bare Co(0001) surface, reaction [C5H7O2]* + Ru(tmm)(CO)3 → [C5H7O2]Ru(tmm)(CO)2* + CO (Ru(tmm)(CO)3 = tricarbonyl(trimethylenemethane)ruthenium) at a full inhibitor layer of acetylacetone (enol) (bound by Hacac → C5H7O2* + ½ H2; 2.7 per nm²), less one molecule per cell,, 1.47 nm² surface unit cell, gas-phase pressure of 10 Pa; transition-state theory on optB88-vdW//r2SCAN+rVV10 (remark: not checked against measurements; other bonds change too; with estimated vibrations); log10 of the net turnover frequency in s⁻¹ at 150 °C, neglecting competing reactions -11.2; log10 of the net turnover frequency in s⁻¹ at 250 °C, neglecting competing reactions -6.2; log10 of the net turnover frequency in s⁻¹ at 350 °C, neglecting competing reactions -2.9
gas-phase reaction Hf(NHtBu)4 → Hf(NH2)(NHtBu)3 + Me2C=CH2; ωB97M(2)//PBE0-D3(BJ) (remark: not checked against measurements); ΔH^‡(298 K), single step 294.1 kJ/mol
bare Mo(110) surface, full inhibitor layer of methoxytrimethylsilane (bound by SiMe3(OMe) → SiC4H11O* + ½ H2), 1.54 nm² supercell, coverage of 2.6 molecules/nm²; optB88-vdW//r2SCAN+rVV10 (remark: r2SCAN+rVV10 missed its lab check on layers' densities and losses); mean reaction energy per molecule -1.14 eV; ΔEr of re-attaching the weakest-held molecule -1.10 eV
bare copper(111) versus amorphous SiO2, OH coverage 4.1 nm⁻², initial uptake of tetrakis(ethylmethylamido)hafnium after the inhibitor acetic acid (100 Pa; a full layer wherever it stays), precursor partial pressure 10 Pa; transition-state theory on optB88-vdW//r2SCAN+rVV10 (no better than guessing on published processes) (remark: r2SCAN+rVV10 missed its lab check on sticking probabilities; first steps on ideal surfaces, not a film's selectivity; one patch of a glass that a learned potential made; the slab has a lower form; this approach missed its lab check on selectivity; uptake on Cu(111) is rough; uptake on SiO2 is rough); log10 of the ratio of the uptake rate on Cu(111) to that on SiO2 at 150 °C -24.5
Nb5Sb4 [I4/m], r2SCAN structure; LAK + Boltzmann transport with a constant relaxation time (remark: the same calculation in r2SCAN missed its lab check on Hall coefficients for a constant mean free path); initial slope dρ_H/dB of the ordinary Hall resistivity for B ∥ a at 295 K (negative if electron-like) -1.22 ×10⁻¹⁰ m³/C; initial slope dρ_H/dB of the ordinary Hall resistivity at 295 K for B ∥ c (negative if electron-like) -15.5 ×10⁻¹⁰ m³/C; ordinary RH at 295 K (low-field limit, directional average, negative if electron-like) -5.98 ×10⁻¹⁰ m³/C
chlorine-terminated silicon (100) in the 2×1 reconstruction (one Cl at each end of every dimer), one impact of a neutral 50 eV Ar atom, incident along the normal, on a line that passes 0.51 Å from Cl 1.9 Å above the top and 0.27 Å from Si at the top, slab at 0 K; r2SCAN molecular dynamics (remark: not checked against measurements; one trajectory, not a mean); Ar kinetic energy after reflection 2.02 eV; energy ratio E1/E0 of the scattered Ar projectile 4.0 %; θf (scattered Ar, from normal) 32 °; Ar scattering angle on reflection (0 = undeflected) 148 °
pre-reaction complex of the gas-phase oxidative addition Rh(CH2CHCH2)(CO) + HCl → RhH(CH2CHCH2)Cl(CO), multiplicity: singlet; PBE0-D3(BJ)//ωB97X-D3(BJ) (remark: not checked against measurements); ΔH(298 K) relative to separated reactants -57.1 kJ/mol
W + NO dissociation channel of the isolated W(NO) molecule; PBE0-D3(BJ)//ωB97X-D3(BJ) (remark: not checked against measurements; a ground state's spin is unsure); BDE at 0 K 3.07 eV
substitutional N at the O site in a-InGaZnO with In:Ga:Zn = 5:1:6, charge 0, with N bonded to Zn at 2.00 Å, In at 2.09 Å, Zn at 2.10 Å, In at 2.36 Å; DFT (r2SCAN) (remark: a learned potential made the glass); AIM charge q(N) of that atom -1.13 e
LaGa2 [P6/mmm, #191], crystal structure from r2SCAN; hybrid DFT (HSE06) (remark: the lattice has imaginary phonons at 295 K in one or more functionals); Fermi velocity averaged over the Fermi surface 6.59 ×10⁵ m/s
an isolated pair of neutral F and Ga atoms, lowest electronic state found, head-on collision, by centre-of-mass energy; scalar-relativistic ωB97M-V (remark: not checked against measurements); distance of closest approach at 1000 eV 0.408 angstrom; distance of closest approach at 3000 eV 0.2652 angstrom
clean surface of InGaZnO4 in the amorphous phase, O atom (bonded to C, and to Zn of the surface) of intact adsorbed W(CO)6, coverage 0.86 × 10¹⁴ cm⁻²; r2SCAN+rVV10 (remark: one small patch, and a learned potential made the glass; a bond of the surface opens); bonded O–C distance 1.26 angstrom; adsorbate–surface O–Zn bond length 2.05 angstrom; vertical offset Δz from the highest non-H atom of the pre-adsorption surface -0.1 angstrom
gas-phase dissociative ionization e⁻ + SbH2Et → SbH2 + C2H5⁺ + 2 e⁻; ωB97M-V//ωB97X-D3(BJ) (remark: not checked against measurements); thermodynamic threshold (T = 0 K) 10.24 eV
monoclinic arsenic triselenide [P2_1/c, #14], tin replacing selenium, 4e site, 2-fold As coordination, ⟨d⟩ = 2.41 Å; hybrid DFT (HSE06) (remark: a further charge may be stable); q_max (stable charge states) 2 e
COOH* dissociation into CO* and OH* on Ru(10-15); harmonic transition-state theory on rev-vdW-DF2 (remark: this method missed its lab check on barriers); 200 °C forward rate constant, log10(k/s⁻¹) 9.8; 300 °C forward rate constant, log10(k/s⁻¹) 10.5; 400 °C forward rate constant, log10(k/s⁻¹) 10.9; log10 kb (s⁻¹ per site, unit coverages) at 300 °C -0.6
the gas-phase dissociative ionization e⁻ + TiH → Ti⁺ + H + 2 e⁻; B2GP-PLYP-D3(BJ)//ωB97X-D3(BJ) (remark: not checked against measurements); thermodynamic threshold (T = 0 K) 8.92 eV
P4mm KNbO3(001) ferroelectric capacitor with RuO2-terminated SrRuO3(001) top and bottom electrodes in short circuit, 17 cation planes thick, ending in KO, cubic perovskite SrRuO3 strained to fit the film, abrupt single-domain model, planes counted from the interface that the polarization points away from; r2SCAN+rVV10 (remark: not checked against measurements); out-of-plane polar cation–anion displacement δz in cation plane 7 0.06 angstrom; out-of-plane polar cation–anion displacement δz in cation plane 8 0.11 angstrom; out-of-plane polar cation–anion displacement δz in cation plane 9 0.06 angstrom; out-of-plane polar cation–anion displacement δz in cation plane 10 0.11 angstrom; out-of-plane polar cation–anion displacement δz in cation plane 11 0.06 angstrom; out-of-plane polar cation–anion displacement δz in cation plane 12 0.11 angstrom
the gas-phase dissociative electron attachment e⁻ + YCp2 → YCp + Cp⁻; B2GP-PLYP-D3(BJ)//ωB97X-D3(BJ) (remark: not checked against measurements; a ground state's spin is unsure); thermodynamic threshold (T = 0 K) 2.42 eV
gas-phase ion-pair formation e⁻ + Hf(NEt2) → Hf⁺ + NEt2⁻ + e⁻; PBE0-D3(BJ)//ωB97X-D3(BJ) (remark: not checked against measurements; an atom's spin-orbit lowering may be too small); thermodynamic threshold (T = 0 K) 9.84 eV
Hacac adsorbed on Si-terminated PtSi(011) (axes b < a < c), Hacac: acetylacetone (enol); detailed balance with unit sticking on RPBE//rev-vdW-DF2 (remark: the same calculation in rev-vdW-DF2 missed its lab check on binding energies); log10(k_des/s⁻¹) at 200 °C 11.4; log10(k_des/s⁻¹) at 300 °C 12.6; log10(k_des/s⁻¹) at 400 °C 13.4
gas-phase reaction InEt2(hmds) → InEt2 + hmds, hmds: bis(trimethylsilyl)amido; a collision-limit estimate on ωB97M(2)//PBE0-D3(BJ) (remark: not checked against measurements); upper-limit estimate of log10(k∞ / s⁻¹) at T = 200 °C -18.8; upper-limit estimate of log10(k∞ / s⁻¹) at T = 300 °C -11.8; upper-limit estimate of log10(k∞ / s⁻¹) at T = 400 °C -6.8
bare Cu(111), reaction SiMe2(tBu)(NMe2) → SiMe2(tBu)* + NMe2* (SiMe2(tBu)(NMe2) = (tert-butyl)(dimethylamino)dimethylsilane), 0.88 nm² cell; RPBE//r2SCAN+rVV10 (remark: r2SCAN+rVV10 missed its lab check on barriers); activation energy Ea referenced to the adsorbed state 2.99 eV; ETS relative to the separated reactants 3.46 eV
amorphous indium zinc oxide with an atomic In:Zn ratio of 1:5, O atom (bonded to 2 In and 2 Zn; 3.27 Å from the defect) at an O vacancy holding one H (charge +1; as H on metal; the missing O was bonded to 3 In; nearest metals In at 2.1 Å, In at 2.2 Å, In at 2.9 Å, In at 3.5 Å and Zn at 3.6 Å); DFT (r2SCAN) (remark: not checked against measurements; a learned potential made the glass; without the cell's charged background, about 0.2 eV higher per unit of positive charge; with the core hole its sign may differ); initial-state O 1s core-level binding energy shift relative to the O average in the defect-free film 0.18 eV; initial-state contribution to the O 1s binding energy shift, referenced to the same atom with no defect present 0.07 eV
CH3* dissociation to CH2* + H* on Si-terminated RhSi(011), a MnP-type structure indexed with b < a < c; rev-vdW-DF2 (remark: not checked against measurements); reaction energy at infinite separation of the adsorbed species 0.80 eV